Simulation summary

According to rev-vdW-DF2, the SiCl3CH2CHCH2* → CH2CHCH2* + SiCl3* step on the Si-terminated IrSi(011) surface, indexed with b < a < c (remark: this method missed its lab check) has an Ea from the adsorbed reactant of 1.37 eV and a TS energy vs. gas-phase reactant of 0.07 eV.
At the rev-vdW-DF2 level, the reaction SiBr2I* → SiBr2* + I* on Si-terminated ZrSi2(021) (axes c < a < b) (remark: this method missed its lab check) shows an Ea from the adsorbed reactant of 0.01 eV.
According to RPBE//rev-vdW-DF2, the adsorbed-state conversion of Ti(NH3)Cl3 into Ti(HCl)(NH2)Cl2 on (100)-oriented TiN with nitrogen/titanium surface termination (remark: further bonds break past the saddle) has an Ea from the adsorbed reactant of 1.58 eV.
According to RPBE//rev-vdW-DF2, Ru(OH)(a) → RuO(a) + H(a) on the Ru(10-11) facet (remark: a much lower path may exist) has an Ea from the adsorbed reactant of 1.63 eV.
At the optB88-vdW//rev-vdW-DF2 level, the surface reaction CHNH_ads → HCN_ads + H_ads on IrAl(110), Al/Ir termination (remark: the same calculation in rev-vdW-DF2 missed its lab check) shows an Ea from the adsorbed reactant of 1.49 eV.
According to rev-vdW-DF2, the reaction RuCp2* → Ru(cyclo[CCHCHCHCH])(Cp)* + H* on Ru/Si-terminated CsCl-type RuSi(110) (remark: this method missed its lab check; the barrier may be too low, as DFT didn't follow the whole path) has an Ea from the adsorbed reactant of 0.32 eV and a TS energy vs. gas-phase reactant of -0.28 eV.
At the r²SCAN+rVV10//rev-vdW-DF2 level, the elementary step MoCl5* → MoCl4* + Cl* on NH-covered Mo(110) with 10.7 preadsorbed NH per nm² (1.12 nm² surface supercell) (remark: the same calculation in rev-vdW-DF2 missed its lab check on clean surfaces' barriers; the layer rearranges into a higher form than its reference, and a lower one may exist; an adsorbed state may be short-lived; the barrier may be too high, as the path starts above the reactants' lowest state) shows an Ea from the adsorbed reactant of 1.47 eV.
According to r²SCAN+rVV10//rev-vdW-DF2, the reaction CH3N(CH2)CCH2* → CH2CN(CH2)CH2* + H* on Si-terminated NiSi2(111) (remark: the same calculation in rev-vdW-DF2 missed its lab check; the barrier may be too low, as DFT didn't follow the whole path) has an Ea from the adsorbed reactant of 0.89 eV.
At the rev-vdW-DF2 level, the reaction SiClI2(a) → SiClI(a) + I(a) on PtSi(011), Si termination, b < a < c axis convention (remark: this method missed its lab check; a bond is so stretched that an adsorbate may be little more than its pieces; further bonds break past the saddle) shows an Ea from the adsorbed reactant of 0.04 eV.
At the optB88-vdW//rev-vdW-DF2 level, cyclo[C(CH2CH3)(O)CHCCHCH]* → CH3CH2C(O)CHCCHCH* on Ir(211) (remark: the same calculation in rev-vdW-DF2 missed its lab check) shows an Ea from the adsorbed reactant of 0.82 eV.
According to rev-vdW-DF2, the reaction SiI4* → SiI3* + I* on Si-terminated tetragonal MoSi2(112) precovered with 7.3 Si per nm² (1.24 nm² cell) (remark: this method missed its lab check on clean surfaces' barriers; the search may have missed a lower arrangement of the layer) has an Ea from the adsorbed reactant of 0.32 eV and a TS energy vs. gas-phase reactant of -0.58 eV.
At the r²SCAN+rVV10//rev-vdW-DF2 level, the elementary step MoO(NH)Cl4* → MoOCl4* + NH* on the Mo/N termination of β-Mo2N(001) (remark: the same calculation in rev-vdW-DF2 missed its lab check) shows an Ea from the adsorbed reactant of 0.46 eV.